| Compound | Symmetry | Case | Theory | Remark | Result |
|---|---|---|---|---|---|
| Ir<sub>3</sub>MoTi<sub>4</sub> | I4/mmm | - | PBEsol | - | electronic density of states near the Fermi level (within about 0.4 eV) 0.611 states/eV per atom |
| Zn<sub>4</sub>HgS<sub>2</sub>Te<sub>3</sub> | R3m | - | Stillinger-Weber (force field) | - | atomic volume 25.7 A^3/atom |
| Ga<sub>3</sub>InAs<sub>2</sub>Sb<sub>2</sub> | Cmm2 | - | PBEsol | - | bulk modulus K 56 GPa |
| SnFe<sub>3</sub> | - | (10-10)-oriented slab, thickness ~9 Å, Ga replacing the outermost Sn atoms | PBEsol | - | calculated energy band gap 0.00 eV |
| AlAuNb | I4mm | - | PBEsol+DMFT | - | largest paramagnetic-state d-shell local moment at long times 0.146 Bohr magnetons; largest instantaneous d-shell magnetic moment 1.745 Bohr magnetons; quasiparticle mass renormalization 1.100 |
| Ni<sub>2</sub>CoFe<sub>2</sub> (10-11) | R-3m | 8.6 Å thin film | BEEF-vdW | - | electronic density of states near the Fermi level (within about 0.2 eV) 1.010 states/eV per atom; degree of spin polarisation around E<sub>F</sub> -69.48 %; maximum local spin moment 2.870 Bohr magnetons |
| Ru<sub>2</sub>WNbO<sub>8</sub> | Pmmm | neutral ruthenium vacancy (V<sub>Ru</sub>) (site 2 of 2), 36-atom cell, chemical potentials of the pure elements | PBEsol | - | ΔE<sub>f</sub> 1.46 eV |
| Al<sub>2</sub>RhLa (110) | Cmcm | 11.8 Å thin film | HSE06 | - | electronic density of states near the Fermi level (within about 0.2 eV) 0.571 states/eV per atom |
| Fe3Co2PtNi6 | Pm | - | r2SCAN | - | calculated density 10.13 g/cm3; nearest-neighbor distance averaged over all atoms 2.464 angstrom; unit-cell edge length a 5.181 angstrom; length of lattice vector b 3.394 angstrom; c-axis length 8.179 angstrom; angle between the a and c axes of the conventional cell 108.3 degrees |
| HgCsBrI<sub>2</sub> (010) | P2<sub>1</sub>/m | 10.1 Å thin film | PBEsol | - | conduction band minimum below the vacuum level 3.84 eV |
| ordered Ni<sub>2</sub>Ge<sub>0.5</sub>Si<sub>0.5</sub> | P4mm | neutral nickel vacancy (V<sub>Ni</sub>) (5-fold site), 24-atom cell, chemical potentials of the pure elements | SevenNet-l3i5 (machine-learned potential) | - | ΔE<sub>f</sub> 0.73 eV |
| Zn<sub>3</sub>HgSe<sub>3</sub>Te | P3m1 | substitutional bromine impurity at the tellurium site (Br<sub>Te</sub>), 1 of 4 replaced | LDA | doubtful: it includes the strain energy of another functional's geometry | substitutional energy -0.62 eV |
| AuNb<sub>2</sub>C | R-3m | substitutional cadmium impurity at the gold site (Cd<sub>Au</sub>), 1 of 7 replaced | HSE06 | - | substitutional energy 0.30 eV |
| Pt5ZnAs | P4/mmm | - | HSE06 | - | electronic density of states near the Fermi level (within about 0.4 eV) 0.338 states/eV per atom |
| Ni<sub>4</sub>Zr<sub>3</sub>Si<sub>2</sub> | P-62m | - | PBEsol | - | electronic density of states near the Fermi level (within about 0.2 eV) 0.903 states/eV per atom; arithmetic mean of the Voigt and Reuss shear moduli 70.70 GPa; Hill-averaged Young's modulus 186.8 GPa; C11 255.0 GPa; C12 105.3 GPa; C13 157.7 GPa |
| AlNiRuMn | F-43m | - | SOGGA | doubtful: it includes the strain energy of another functional's geometry | formation energy -0.31 eV per atom |
| GaNiHf | P-62m | substitutional zinc impurity at the gallium site (Zn<sub>Ga</sub>), 1 of 9 replaced | HSE06 | - | electronic density of states near the Fermi level (within about 0.4 eV) 0.279 states/eV per atom |
| GdNiP | P63/mmc | Se substituting for P, 1 in 12 | PBEsol | - | unit-cell edge length a 3.891 angstrom; c-axis length 15.40 angstrom; ⟨d<sub>NN</sub>⟩ (dopant site, 3-fold coordination) 2.327 angstrom; relative variation of the volume per atom 0.558 % |
| Ca<sub>2</sub>SrO<sub>3</sub> (10-10) | P-3m1 | 12.0 Å thin film | TPSS | doubtful: it includes the strain energy of another functional's geometry | surface energy per unit area 1.87 J m⁻² |
| Al<sub>6</sub>Ga<sub>3</sub>Ag<sub>2</sub> | R-3m | substitutional mercury impurity at the gallium site (Hg<sub>Ga</sub>) (site 1 of 2), 1 of 12 replaced | SG4 | doubtful: it includes the strain energy of another functional's geometry | substitutional energy 0.40 eV |
| MgZnMo2N4 | P-3m1 | neutral Mo vacancy, 32-atom cell | LDA | doubtful | net magnetic moment of the simulation cell (spin only) 0.124 Bohr magnetons; maximum local spin moment 0.025 Bohr magnetons |
| Pt3Ag5 | R-3m | Cu substituting for Ag (site 1 of 3), 1 in 20 | HSE06 | - | substitutional energy -0.08 eV |
| NbZr<sub>2</sub>Sb | P4/mmm | - | WC | - | calculated energy band gap 0.00 eV |
| Fe<sub>2</sub>LaKO<sub>6</sub> | P4/mmm | neutral potassium-on-lanthanum antisite defect (K<sub>La</sub>), 40-atom cell, chemical potentials of the pure elements | r2SCAN+rVV10 | - | ΔE<sub>f</sub> 7.90 eV |
| wurtzite ZnSe | - | substitutional tungsten impurity at the zinc site (W<sub>Zn</sub>), 1 of 18 replaced | HSE06 | - | calculated energy of the lowest unoccupied state relative to the highest occupied state 0.000 eV; net magnetic moment of the simulation cell (spin only) 4 Bohr magnetons; maximum local spin moment 2.616 Bohr magnetons |
| Ni<sub>2</sub>Cu<sub>2</sub>RhTa | Imm2 | - | HSE06 | - | formation energy -0.14 eV per atom |
| Ti<sub>4</sub>N<sub>5</sub> | I4/m | - | optB88-vdW | - | electronic density of states near the Fermi level (within about 0.2 eV) 0.239 states/eV per atom |
| TiSc<sub>2</sub>As<sub>3</sub> (110) | I4/mmm | 8.0 Å thin film | WC | - | work function 3.86 eV |
| SrBeSbH | P3m1 | (11-20) surface, 8.4 Å film | HSE06 | - | conduction band minimum below the vacuum level 2.84 eV |
| Sn<sub>8</sub>AgCuCo<sub>4</sub> | C2/m | - | MACE-MPA-0 (machine-learned potential) | - | formation energy -0.04 eV per atom |
| NiIrNb<sub>6</sub> | Pm-3 | - | OFR2 | - | electronic density of states near the Fermi level (within about 0.4 eV) 0.881 states/eV per atom |
| MnAu3 | - | (100) film, about 8 Å thick | HSE12s | doubtful | electronic density of states near the Fermi level (within about 0.2 eV) 0.321 states/eV per atom |